According to r²SCAN+SOC, orthorhombic PtGe(110) surface (4.7 Å thin film) has a density of states within about 0.2 eV of the Fermi level of 0.376 states/eV per atom.

According to DFT-HSE06, Ge1 Rh2 Zn1(110) surface (#225) (10.6 Å thin film) has a density of states within about 0.2 eV of the Fermi level of 0.254 states/eV per atom.

According to DFT-PBEsol, In2 Mg7 (#162) (remark: doubtful) has a density of states within about 0.2 eV of the Fermi level of 0.329 states/eV per atom.

At the DFT (LDA) level, Cu1 Mo1 Ni1(112̄0) surface (#187) (6.1 Å thin film) shows a density of states within about 0.2 eV of the Fermi level of 1.261 states/eV per atom.

At the DFT-HSE06 level, Au1 Cu2 Pd2(001) surface (#12) (4.3 Å thin film) shows a density of states within about 0.2 eV of the Fermi level of 0.328 states/eV per atom.

At the r²SCAN+SOC level, Nb2 Rh1(100) surface (#140) (6.2 Å thin film) shows a density of states within about 0.2 eV of the Fermi level of 1.265 states/eV per atom.

At the DFT-HSE06 level, Au1 Cu1 Ni2 Sn4(101̄0) surface (#164) (10.5 Å thin film) shows a density of states within about 0.2 eV of the Fermi level of 0.424 states/eV per atom.

At the MVS level, Pt2 Ta1 (#71) shows a density of states within about 0.2 eV of the Fermi level of 0.507 states/eV per atom and a mean Fermi velocity of 6.295 10⁵ m/s.

According to DFT (LDA), Ca1 La2 Ni2(100) surface (#65) (4.1 Å thin film) has a density of states within about 0.2 eV of the Fermi level of 1.047 states/eV per atom.

According to MS0, Co1 Hf1 Si2 Zr1(100) surface (#119) (3.8 Å thin film) has a density of states within about 0.2 eV of the Fermi level of 0.408 states/eV per atom, a spin polarisation near the Fermi level of 6.18 % and a largest spin moment on one atom of 1.191 μB.

At the DFT-r2SCAN level, Al1 Pb2 Zr5(101) surface (#140) (9.9 Å thin film) shows a density of states within about 0.2 eV of the Fermi level of 0.989 states/eV per atom.

At the r²SCAN+SOC level, Al1 Nb1 Rh1 Ru1(110) surface (#99) (4.2 Å thin film) shows a density of states within about 0.2 eV of the Fermi level of 0.668 states/eV per atom.

At the DFT-HSE06 level, Ba1 Ge3 Rh1(100) surface (#107) (6.8 Å thin film) shows a density of states within about 0.2 eV of the Fermi level of 0.377 states/eV per atom.

At the DFT-HSE06 level, the (110) surface of Rb4Hg2O (C2/m) (12.3 Å film) shows a density of states within about 0.2 eV of the Fermi level of 0.377 states/eV per atom.

According to DFT-PBEsol, the (110) surface of RhCu4Zn5 (P4/mmm) (4.2 Å film) (remark: doubtful) has a density of states within about 0.2 eV of the Fermi level of 0.461 states/eV per atom.

At the DFT-HSE06 level, a (110)-cut slab of Al2 In1 Ni3 (thickness t ≈ 8 Å (ordered-cell indices), Ga substitution at the outermost Al sites) shows a density of states within about 0.2 eV of the Fermi level of 0.355 states/eV per atom.

According to rev-vdW-DF2+U, Ho1 Mn2 Si2 (#139) has a density of states within about 0.2 eV of the Fermi level of 0.523 states/eV per atom, a spin polarisation near the Fermi level of -4.83 % and a largest spin moment on one atom of 3.932 μB.

At the DFT-HSE06 level, the (100) surface of TaAlB (Cmcm) (4.9 Å film) shows a density of states within about 0.2 eV of the Fermi level of 0.506 states/eV per atom.

At the DFT (LDA) level, As1 C2 Si1 Ti4 (#187) shows a density of states within about 0.2 eV of the Fermi level of 0.449 states/eV per atom.

At the DFT-r2SCAN level, a (010)-cut slab of Al1 Au2 Zn2 (thickness t ≈ 14 Å (ordered-cell indices), Cu substitution at the outermost Au sites) (remark: doubtful: the cells may differ in a second way, such as a distortion that only some of them made, so their differences needn't come from the stated change) shows a density of states within about 0.2 eV of the Fermi level of 0.297 states/eV per atom.

At the r²SCAN+rVV10+SOC level, S1 Se1 Te2 Zr2 (#6) shows a density of states within about 0.2 eV of the Fermi level of 0.150 states/eV per atom.

At the HSE12 level, the (110) surface of Nb4VIr5 (P4/mmm) (4.0 Å film) (remark: doubtful) shows a density of states within about 0.2 eV of the Fermi level of 0.667 states/eV per atom.

According to DFT-HSE06, Al5 Ni1 Pt2 Ru2(110) surface (#123) (6.4 Å thin film) (remark: doubtful) has a density of states within about 0.2 eV of the Fermi level of 0.248 states/eV per atom.

According to DFT-HSE06, a (101̄0)-cut slab of Al1 Gd1 Pd1 (~12 Å thick) has a density of states within about 0.2 eV of the Fermi level of 0.563 states/eV per atom, a spin polarisation near the Fermi level of 13.51 % and a largest spin moment on one atom of 7.180 μB.